RPBE predicts that Ca3Cr2Si3O12 (space group Ia-3d) has a heat of formation of -2.58 eV atom⁻¹. In experiments on it, the formation enthalpy is -6034.6 kJ/mol, or -3.1272 eV/atom (uvarovite, 298 K).